DFT results

## Ba8Pt5(011) surface in No. 38, terminated by Ba over Ba and Pt
DFT (r2SCAN) results
WF: 2.4 eV

## Sr11In3Al4 in Fm-3m, (111) surface, ending in Al over 3 Sr
DFT (r2SCAN) results
WF: 2.9 eV